Within LDA (VWN), Ru3Cu2Al5 (space group P2/m) is found to have an average DOS within approximately ±0.2 eV of the Fermi level of 0.273 states/eV per atom.
tetragonal C$_5$TaZr$_4$ (space group I4/m) was studied in r²SCAN, where its calculated energy gap equals 0.00 eV.